Calculated properties

Formula  Case  Theory  Remark  z of the middle anion minus the mean metal z at s = 2.87 Å [Å]  z of the middle anion minus the mean metal z at s = 3.31 Å [Å]  z of the middle anion minus the mean metal z at s = 3.75 Å [Å]  z of the middle anion minus the mean metal z at s = 4.04 Å [Å]  z of the middle anion minus the mean metal z at s = 4.45 Å [Å]  z of the middle anion minus the mean metal z at s = 4.86 Å [Å]
In₂SeTe₂ monolayer, α-In₂Se₃ structure, selenium-indium-tellurium-indium-tellurium from the bottom  reaction coordinate s = path length over all atoms, coherent switching at fixed lattice starting with the fourfold metal below and sixfold above, polar form: fourfold metal below  r²SCAN+rVV10  not checked against measurements; rough, as the gap is nearly or fully closed  -0.05  -0.16  -0.26  -0.32  -0.38  -0.42